First-principles data

Within rev-vdW-DF2, the band of the N-H stretch of weakly hydrogen-bonded NH2 bonded to Hf and Si (the lower in wavenumber of 2 such; one mode per cell) at the reacting site after the step N-H* + Hf(NEtMe)4 → N-Hf(NEtMe)3* + HNEtMe on α-cristobalite SiO2(101) with 4.9 NH2 per nm² (1.6 nm² cell) (remark: one of several forms of this termination; the product may have lower forms) is found to have a mean internuclear distance r of the bonds taking part in the stretch of 1.040 Å.